Computed values

The (110) surface of MnCo2Al (Fm-3m) (6.0 Å film) was studied in GGA-PBEsol, where its net magnetic moment equals 1.10 μB/atom.